Calculated properties

[r2SCAN molecular dynamics] β-Si3N4(0001) with F and NH coverages of 6.0 and 6.0 nm⁻², recoil ejection of NH from the surface, kick 25° from the outward normal at a random open azimuth to the group NH as a whole, which has 2 N-Si bonds to the surface and whose N lies 1.32 Å below the highest atom, 1.50 nm² cell at 0 K, one trajectory after a recoil of 11.47 eV: gain in potential energy (at 5.43 fs) = 3.23 eV, gain in potential energy (at 11.43 fs) = 7.04 eV, gain in potential energy (at 20.79 fs) = 8.25 eV, gain in potential energy (at 32.24 fs) = 8.67 eV, gain in potential energy (at 42.5 fs) = 8.37 eV, gain in potential energy (at 53.44 fs) = 8.17 eV
[r2SCAN molecular dynamics] aminated monoclinic HfO2(001), with 3.8 bridging NH2 and 3.8 bridging OH per nm², then modified (added HCl: 1.9 per nm²), recoil ejection of Cl from the surface, 1.06 nm² slab at 0 K, Cl launched at 6.975 eV along the outward normal from 0.96 Å below the top atom, 2 bonds to substrate Hf, single run: gain in potential energy (at 65.68 fs) = 2.62 eV, gain in potential energy (at 77.68 fs) = 2.97 eV, gain in potential energy (at 89.68 fs) = 3.31 eV, gain in potential energy (at 101.68 fs) = 3.62 eV
[r2SCAN molecular dynamics] Si(100)-2×1 fully covered by Cl-Si-Si-Cl dimers, one impact of a neutral 50 eV Kr atom, incident along the surface normal, on a trajectory passing 1.91 Å from the Si atom 1.2 Å below the top and 0.14 Å from the Si atom 2.5 Å below the top, substrate at 0 K, depth measured down from the topmost host atom, negative above it (remark: one trajectory, not a mean): gain in potential energy (at 1.2 fs) = -0.04 eV, gain in potential energy (at 7.3 fs) = 0.06 eV, gain in potential energy (at 13.3 fs) = 0.54 eV, gain in potential energy (at 19.4 fs) = 1.55 eV, gain in potential energy (at 25.6 fs) = 2.35 eV, gain in potential energy (at 31.8 fs) = 1.97 eV
[r2SCAN molecular dynamics] α-cristobalite SiO2(101) with 4.9 single silanols per nm², after adding 2.5 HCl per nm², one impact of a neutral 50 eV Ar atom, incident along the normal, aimed at a point 0.1 Å from the highest Si atom, on a line that passes 1.16 Å from H 0.5 Å above the top and 0.81 Å from O 0.1 Å below the top, slab at 0 K, depths below the host's highest atom, negative above it (remark: one trajectory, not a mean): gain in potential energy (at 295.2 fs) = 17.16 eV
[r2SCAN molecular dynamics] p(2×2)-reconstructed Ge(100) slab (initially adsorbate-free, tilted dimers) with O added at a surface density of 0.8 nm⁻², recoil ejection of GeO from the surface, GeO with its shared ligands kicked outward normal to the surface, its Ge bonded to 2 surface Ge atoms and its O atoms making 1 bonds to surface Ge, Ge 0.07 Å under the uppermost atom, 1.28 nm², 0 K, one run at 5.461 eV recoil: gain in potential energy (at 15.89 fs) = 1.02 eV, gain in potential energy (at 36.34 fs) = 2.06 eV, gain in potential energy (at 63.34 fs) = 2.71 eV, gain in potential energy (at 90.34 fs) = 3.00 eV, gain in potential energy (at 117.34 fs) = 3.48 eV, gain in potential energy (at 156.34 fs) = 3.69 eV